At the DFT-PBEsol level, TiMoAl₄ in No. 38 (+2% biaxial strain in the (010) plane) shows a longest center-to-vertex distance in the Al coordination polyhedron of 2.934 Å and a strain perpendicular to the (010) plane of -2.101 %. According to DFT-PBEsol, ordered In₀.₂₅Ga₀.₂₅Al₀.₅As₀.₇₅Sb₀.₂₅ in No. 4 (at 1.5 GPa) has a longest center-to-vertex distance in the Al coordination polyhedron of 2.613 Å and a relative volume variation of -2.169 %. At the DFT-PBEsol level, ordered TaGa₀.₅Al₀.₅ in No. 47 shows a longest center-to-vertex distance in the Al coordination polyhedron of 2.862 Å. According to DFT-PBE, η2-AlCu (+2.4% biaxial strain in the (100) plane) has a longest center-to-vertex distance in the Al coordination polyhedron of 3.119 Å and a strain perpendicular to the (100) plane of -1.445 %.